## 4H-SiC (P6<sub>3</sub>mc, No. 186), substitutional Be on the C site, 4H polytype, charge +3, spin 1/2, on the quasi-cubic site of C, about C1 symmetry, nucleus: Si with 4 C at 1.87 to 1.89 Å, 3.07 Å from the atom with the most spin
HSE06 results
remark: the isotropic part lacks core polarization
isotropic ²⁹Si hyperfine parameter A<sub>iso</sub>: -34.1 MHz
b(²⁹Si) (A∥ = a + 2b): -0.89 MHz

## interstitial H in amorphous In-Al-Zn-O with an In:Al:Zn atomic ratio of 3:1:2, 154-atom sample no. 4
r2SCAN + transition-state theory results
remark: a learned potential made the glass; the activation energy is too high, to judge by measurements on In-Ga-Zn oxides
Arrhenius activation energy of the defect diffusivity (q = +1, 100–400 °C): 1.35 eV
log10 of the diffusion prefactor in cm²/s (charge +1, 100 to 400 °C): -2.5

## amorphous In-Ga-Zn oxide (In:Ga:Zn = 2:2:1), O atom (neighbours Ga at 1.81 Å (which has 4 O), Zn at 2.00 Å (5 O), In at 2.15 Å (6 O), In at 2.51 Å (6 O)), defect-free, quenched sample 8, 1 eV broadening, energy scale calibrated to ZnO's measured peak
r2SCAN with a full core hole results
remark: such values missed their lab check; a learned potential made the glass
O K-edge onset energy (σ = 0.25 Mb): 532.09 eV
normalized first moment of the O K-edge XAS spectrum over 528–548 eV: 538.73 eV
O K-edge XAS peak position (1st of 3 peaks): 534.5 eV
energy position of oxygen K-edge XANES peak 2 of 3: 538.4 eV
hν at O K-edge XAS peak 3 of 3: 542.0 eV

## V_Si near the SiO<sub>2</sub>/Si<sub>0.75</sub>Ge<sub>0.25</sub>(001) interface (Si<sub>0.75</sub>Ge<sub>0.25</sub> pseudomorphic to Si), 7.8 Å into the Si0.75Ge0.25 from interface 1, at a site bonded to 1 Ge + 3 Si
HSE06 results
remark: one site in one model; this method missed its lab check
thermodynamic transition level ε(-1/-2) relative to the valence band maximum of amorphous SiO<sub>2</sub>: 4.43 eV
conduction band minimum of amorphous SiO<sub>2</sub> minus the (-1/-2) charge transition level: 3.04 eV

## MgAl<sub>2</sub>O<sub>4</sub> spinel (Fd-3m, No. 227), substitutional W on the Mg site
r2SCAN results
remark: this charge state isn't settled
shortest W–O bond length, q = -1: 1.93 angstrom
W off-site displacement, q = -1: 0.44 angstrom

## HI adsorbed on Rh(111) with an Cl precoverage of 6.0 nm⁻², 1.01 nm² cell
RPBE//rev-vdW-DF2 results
remark: the same calculation in rev-vdW-DF2 missed its lab check on clean surfaces; an adsorbed state may be short-lived
coverage-induced change in adsorption energy from the clean surface (positive if weaker): 0.14 eV

## alpha-Al<sub>2</sub>O<sub>3</sub> (R-3c, No. 167), interstitial Pt, charge +1, spin 1/2, about C1 symmetry, nucleus: O with 3 Al at 1.86 to 1.94 Å and 1 Pt at 2.02 Å, 2.02 Å from the atom with the most spin
HSE06 results
spin-up minus spin-down p occupation in the atom's PAW sphere: 0.073 electrons

## aqueous oxidation of the Si-Si bond of SiH3-SiH3 (a cluster model of silicon) by H2O2 with HCl, 3 further explicit waters, etchant at 1 mol/L, its parts already together, multistep oxidation
DLPNO-CCSD(T)/CBS//B3LYP-D4 plus ωB97M-V/SMD solvation results
remark: this method missed its lab check; the vibrations don't confirm a saddle
ΔG‡(TS1) vs. separated reactants (Si–O formation, 25 °C): 143.4 kJ/mol

## GaN(0001) with an overlayer of Al<sub>2</sub>O<sub>3</sub>, interstitial H (charge -1; 3.3 Å into the amorphous Al2O3 from the interface at the Ga face (0001) of GaN; nearest its centre are H at 0.0 Å, Al at 1.6 Å and Al at 1.7 Å) in a stack
PBEsol on HSE06 geometries results
remark: atoms' shifts narrowly missed their lab check; one small model of the interface; the glass has partly ordered; includes a wider rearrangement of the stack
initial-state O 1s XPS shift produced by the defect at a single atomic site 3.1 Å from its center: -0.37 eV
initial-state Al 2p XPS shift produced by the defect at a single atomic site 3.1 Å from its center: -0.31 eV

## ScAl<sub>7</sub>N<sub>8</sub> (Cm, No. 8), substitutional Re on the Al site, an ordered alloy, on the 2a site with 4 N neighbours at a mean 1.91 Å
HSE06 results
remark: spin-orbit coupling matters here, and is left out; less sure for a partly filled d or f shell; the host's gap may be too narrow
charge-state transition level (1−/0) referenced to the VBM: 3.97 eV
charge-state transition level (1−/0) under the CBM: 1.38 eV
charge-state transition level (2−/1−) referenced to the VBM: 4.66 eV
charge-state transition level (2−/1−) under the CBM: 0.68 eV

## the transition state of the gas-phase protolysis NbH3Cp2 + HI → NbH3CpI + CpH, singlet path, step 2 of 2
ωB97X-D3(BJ) results
absolute frequency of the imaginary mode: 196 cm^-1
Σq_Hirshfeld (atoms of reactant 1): 0.51 e

## rutile GeO<sub>2</sub> (P4<sub>2</sub>/mnm, No. 136), vacancy–F complex (V<sub>O</sub>–F<sub>O</sub>), charge 0, spin 1/2, about C2v symmetry, nucleus: F with 1 Ge at 1.82 Å, part of the defect, 2.18 Å from the atom with the most spin
r2SCAN on HSE06 geometries results
remark: in a test radical the isotropic part was over 25% off the all-electron value
¹⁹F isotropic hyperfine interaction A<sub>iso</sub>: 1.72 MHz
anisotropic ¹⁹F hyperfine constant b (A∥ = a + 2b): 56.0 MHz